[RPBE-D3(0) on r²SCAN+rVV10 geometries] one Si atom on a free-standing hexagonal BN monolayer with one N atom and its three nearest neighbours removed and each of the 6 pore-edge atoms saturated by one H (remark: barely checked against measurements): energy required to remove the atom from its most stable site to the free-atom state = 0.81 eV, energy relative to an adatom on the pristine sheet, at its deepest site = -0.16 eV
[rev-vdW-DF2] β-Si3N4(0001) with 6.0 NH2 and 6.0 NH per nm², band of the N-H stretch of hydrogen-bonded NH bonded to two Si (the higher in wavenumber of 2 such; one mode per cell) at the reacting site before the step N-H* + N-Hf(NH2)3* → (N)2Hf(NH2)2* + NH3 (earlier: HfCl4 binds at N-H and loses Cl as HCl, then NH3 replaces the grafted group's Cl with NH2, releasing HCl (three times)), 1.5 nm² cell: mean length of the bonds involved in the stretch = 1.034 Å
[HSE06-D3(BJ)//r²SCAN+rVV10] hydroxylated wurtzite ZnO(0001) (5.6 bridging OH nm⁻²), reaction O-H* + In(NMe2)3 → O-In(NMe2)2* + HNMe2 (first ligand exchange), 1.08 nm² cell (remark: r2SCAN+rVV10 missed its lab check on barriers; a more strongly bound state lies off this path; the polar slab has an unscreened field): activation energy with respect to the adsorbed reactant = 0.47 eV, effective energy barrier including the desorption step (largest climb from any state to any later state) = 0.63 eV
[r2SCAN meta-GGA] BP (F-43m) with 3.12% of the P atoms replaced by Si (1.3×10²¹ cm⁻³), periodic array of neutral dopants, at the undoped r2SCAN lattice, site symmetry -43m (remark: not checked against measurements): mean nearest-neighbour distance of silicon = 2.010 Å, shift of Si away from its nominal lattice site = 0.00 Å, mean undoped-host bond length at the substitution site = 1.964 Å
[harmonic transition-state theory on rev-vdW-DF2] reaction Al(N(CH3)2)3* → Al(N(CH3)2)2* + N(CH3)2* on Al-terminated RuAl(100) precovered with 1.9 acac per nm², 1.61 nm² cell, acac: acetylacetonate (remark: this method missed its lab check on clean surfaces' barriers; the barrier may be far too high, as the path may not begin at the reactant's lowest pose; the layer rearranges into a higher form than its reference, and a lower one may exist; may be too fast, as any rise to the separated fragments isn't counted): log10 of the rate constant of the forward reaction in s⁻¹ at 200 °C = 2.6, log10 of the rate constant of the forward reaction in s⁻¹ at 300 °C = 4.6, log10 of the rate constant of the forward reaction in s⁻¹ at 400 °C = 6.0, common logarithm of the reaction probability per surface collision from the gas phase at 300 °C, layer blocking not included = 0.0
[r²SCAN with HSE06 band edges] InAl3P4 in P-43m, cubic, Au substituting for In (Au_In), an ordered alloy (remark: spin-orbit coupling matters here, and is left out; less sure for a partly filled d or f shell; the host's gap may be too narrow): E(+1/0) - E_VBM = 0.36 eV, donor ionization energy (+1/0) = 2.04 eV, acceptor ionization energy (0/-1) = 1.03 eV, E_CBM - E(0/-1) = 1.37 eV, E(-1/-2) - E_VBM = 1.47 eV, E_CBM - E(-1/-2) = 0.93 eV
[r²SCAN on r²SCAN+rVV10 geometries] Ru(0001), with a full layer of H in fcc hollows, Ga atom (in a molecule with no bond to the surface; bonded to 3 C) of intact adsorbed GaEt3, coverage 0.99 per nm² (remark: a charge-transfer final state, so the main line may lie higher): net Bader charge of the core-ionized gallium atom, core-hole charge included = 1.32 e, increase in the adsorbate's Bader electron population with the core hole (an overestimate of the charge transfer) = 0.44
[r²SCAN+rVV10] centrosymmetric orthorhombic (Pbcn) Hf0.5Zr0.5O2 with Sn dopants on 6.25% of the metal sites, clamped to the polar phase's (001) plane at 0% biaxial strain, in its own lowest orientation, one quasi-random Hf15Zr15Sn2O64 cell (remark: not checked against measurements): relative energy (polar Pca2_1 film = 0) = 79.0 meV per formula unit
[DD-PBE0 on HSE06 geometries] elemental silicon, Al–Au defect pair (Al_Si–Au_Si), charge 0, spin 1, about C3v symmetry, nucleus: Si with 3 Si at 2.34 to 2.37 Å and 1 Al at 2.43 Å, 4.05 Å from the atom with the most spin, mean of 3 alike (remark: the ground state is unsure): spin density integrated over the atom's Voronoi cell = 0.035 electrons
[HSE06 on r²SCAN geometries] rearranged form of amorphous InGaZnO4 with OH, recoil ejection of In from the surface, kick along the outward normal to the In atom, which has 6 In-O bonds to the surface and lies 2.19 Å below the highest atom, 1.16 nm² cell at 0 K (remark: not checked against measurements; a learned potential made the glass): unrelaxed removal energy of neutral In (all atoms fixed) = 12.78 eV
[r²SCAN on HSE06 geometries] sinoite (disilicon dinitride oxide), N–O defect pair (N_O–O_N), charge -1, spin 1/2, about C1 symmetry, nucleus: O with 2 Si at 1.62 to 1.67 Å, part of the defect, 2.87 Å from the atom with the most spin (remark: this charge is never the stable one): ¹⁷O NQCC = -4.84 MHz, spin density integrated over the atom's Voronoi cell = 0.000 electrons
[r2SCAN meta-GGA] amorphous oxide of In and Ga in the atomic ratio 1:2, O atom (neighbours Ga at 1.80 Å (which has 4 O), Ga at 1.85 Å (4 O), In at 2.22 Å (6 O); 3.24 Å from the defect) at an O vacancy holding one H (charge +1; as H on metal; the missing O was bonded to 3 Ga; nearest metals Ga at 1.9 Å, Ga at 1.9 Å, Ga at 2.6 Å, In at 3.2 Å and Ga at 3.3 Å) (remark: not checked against measurements; a learned potential made the glass; without the cell's charged background, about 0.2 eV higher per unit of positive charge; with the core hole its sign may differ): O 1s XPS binding energy shift (initial-state approximation) referenced to the mean of all O sites in the defect-free film = 0.16 eV, initial-state contribution to the O 1s binding energy shift, referenced to the same atom with no defect present = -0.29 eV